{"compound": "F6NiTa", "space_group": "#123", "system": "P4/mmm ordered phase, 33% dissimilar pairs", "method": "PBEsol+U", "density of states within about 0.4 eV of the Fermi level [states/eV per atom]": 0.377, "spin polarisation near the Fermi level [%]": 1.93, "largest spin moment on one atom [μB]": 1.814, "energy relative to the Fm-3m order [meV/atom]": 303.5}
{"compound": "Ba3Ge2Zn2", "space_group": "#71", "method": "DFT (LDA)", "density of states within about 0.2 eV of the Fermi level [states/eV per atom]": 0.515}
{"compound": "Pb4SeTe4Zn", "space_group": "#8", "method": "DFT-PBEsol", "mean distance from the Pb site to its 4 nearest neighbours [Å]": 3.116}
{"compound": "PbSe4Sn2Zn", "space_group": "#10", "method": "vdW-DF-C09", "remark": "doubtful: it includes the strain energy of another functional's geometry", "formation energy [eV/atom]": -0.48}